When TcP3(010) surface (No. 62) (film thickness 7.7 Å) is calculated with DFT-LDA, the vacuum work function is 4.68 eV. When the (100) surface of CaZn2GaAl (Imm2) (6.1 Å film) is calculated with GGA-PBEsol, the electronic density of states near the Fermi level (within about 0.2 eV) is 0.607 states/eV per atom. We ran HISS on Cr2Al(10-10) surface (No. 164) (film thickness 3.5 Å) (remark: doubtful: it includes the strain energy of another functional's geometry) and found that its surface energy σ is 3.30 J m-2. We ran HSE on a neutral Sc vacancy (site 3 of 3) in Sc5AlN6 (No. 47) (48-site supercell) (remark: doubtful: the moment doesn't fit the electron count, so bands are partly filled on this k-mesh) and found that its calculated maximum gap around the Fermi energy is 1.279 eV, its calculated E_LUMO − E_HOMO is 0.000 eV, its total spin magnetic moment of the cell is 0.750 μB and its maximum local spin moment is 0.267 μB. When Ru3Pt2Ni (No. 8) is calculated with GGA-PBEsol, the ΔEf is 0.04 eV atom⁻¹. We ran HSE on TaV2Mn3 (P4/mmm) and found that its electronic density of states near the Fermi level (within about 0.2 eV) is 0.175 states/eV per atom. We ran HSE on perovskite NaCoF3(100) surface (film thickness 8.4 Å) (remark: not the ground state) and found that its ionization potential is 7.01 eV. We ran r²SCAN+rVV10 on a neutral Ni vacancy in NiAgAl3 (No. 160) (35-site supercell) and found that its electronic density of states near the Fermi level (within about 0.4 eV) is 0.468 states/eV per atom. We ran r²SCAN on Ag4In4TeSe7 (P1) and found that its AgInTe2–AgInSe2 mixing energy (P21 endmembers as reference) is 1.156 meV/atom. When Cs2TaCl4I2 (I4/mmm) is calculated with r²SCAN, the modulus of rigidity (Hill average) is 6.14 GPa, the polycrystalline Young's modulus (Hill) is 15.53 GPa, the single-crystal elastic constant C11 is 22.36 GPa, the single-crystal elastic constant C12 is 6.17 GPa, the single-crystal elastic constant C13 is 7.60 GPa and the single-crystal elastic constant C33 is 13.91 GPa. We ran HSE12s on β-PdCu (remark: doubtful: the average over energy may be far from the value at the Fermi level itself, and can even change the other way) and found that its electronic density of states near the Fermi level (within about 0.4 eV) is 0.284 states/eV per atom. When CoGa5 (No. 140) is calculated with HSE, the electronic density of states near the Fermi level (within about 0.4 eV) is 0.256 states/eV per atom. We ran GGA-PBEsol on Mn2Co3NiAu2N (No. 42) and found that its ΔEf is -0.03 eV atom⁻¹. We ran GGA-PBEsol on Cd4S2TeSe (No. 82) (remark: doubtful) and found that its ε(0) is 11.2. When a Cd substitutional on Ag (next to 6 Ag and 6 Cu) in NiAg2Cu5 (No. 160) (doped with 25% cadmium) is calculated with GGA-PBEsol, the cell length a is 2.650 Å, the unit-cell edge length c is 50.67 Å, the average nearest-neighbor distance at the 12-coordinate dopant site is 2.732 Å and the ΔV_atom/V_atom is 1.321 %. We ran r²SCAN on the (100) surface of Hf4VN4 (I4/m) (3.4 Å film) and found that its net magnetization is 0.33 μB/atom.